r2SCAN+rVV10 gives ordered Cs1.5Rb0.5Se (space group P-4m2) a hole effective mass m_h* harmonically averaged over directions of 2.010 m_0.
DFT (r2SCAN) predicts that CuGaSi2O6 (space group R3) (+2% biaxial strain in the (0001) plane) (remark: doubtful) has a hole effective mass m_h* harmonically averaged over directions of 4.314 m_0.
DFT (PBEsol) predicts that Cu2ZnZrS4 (space group Pmn21) has a hole effective mass m_h* harmonically averaged over directions of 1.008 m_0.
vdW-DF3-opt1 predicts that tetragonal tungstia (space group P4/ncc) has a hole effective mass m_h* harmonically averaged over directions of 1.810 m_0.
DFT (PBEsol) predicts that CdHgS2 (space group Pna21) (-0.75% biaxial strain in the (001) plane) (remark: doubtful: the gap is so narrow that the bands may be inverted) has a hole effective mass m_h* harmonically averaged over directions of 0.124 m_0.
HSE06+D3(BJ) gives Au2N2C2SO (space group Pm) (on the lattice of Ag2N2C2SO) (remark: doubtful) a hole effective mass m_h* harmonically averaged over directions of 0.978 m_0.
DFT (r2SCAN) predicts that CdSr2BaTe4 (space group P2/m) has a hole effective mass m_h* harmonically averaged over directions of 0.356 m_0, a Voigt–Reuss–Hill shear modulus of 11.57 GPa, an E_Hill of 31.16 GPa, a ν_VRH of 0.346 and a polycrystalline longitudinal sound velocity of 3.075 km/s.
HSE06+D3(BJ) gives C2As2F12N2Te4 (space group P2_1/c) (remark: doubtful) a hole effective mass m_h* harmonically averaged over directions of 4.352 m_0.
DFT (r2SCAN) gives LaBaNaBr6 (space group P3) (+1% biaxial strain in the (0001) plane) (remark: doubtful) a hole effective mass m_h* harmonically averaged over directions of 0.941 m_0.
HSE06+D3 gives C2H6Cd (space group P2_1/c) (+6.75% shear strain between [010] and [100]) (remark: doubtful) a hole effective mass m_h* harmonically averaged over directions of 1.254 m_0.
DFT (LDA) predicts that Sn2CaS3 (space group P-3m1) has a hole effective mass m_h* harmonically averaged over directions of 0.195 m_0 and a median photon energy of the optical transitions of 3.232 eV.
WC predicts that AlIn2P2As (space group Cm) has a hole effective mass m_h* harmonically averaged over directions of 0.160 m_0.